{"compound": "orthorhombic Mg3NP", "space_group": "Pnma, no. 62", "method": "DFT (PBE)", "K0 [GPa]": 89}
{"compound": "Ga4AlP5", "space_group": "Imm2", "method": "DFT (PBE)", "K0 [GPa]": 78}
{"compound": "monoclinic PdSeS", "space_group": "P21/c, no. 14", "method": "DFT (PBEsol)", "K0 [GPa]": 43}
{"compound": "tetragonal Zn2MgCdSe4", "space_group": "P-42m, no. 111", "method": "WC", "K0 [GPa]": 55}